DFT results

At the vdW-DF-cx level, a neutral Pt-on-P antisite in K4PtP2 [R-3m] (28-atom cell) shows a density of states within about 0.4 eV of the Fermi level of 0.709 states/eV per atom.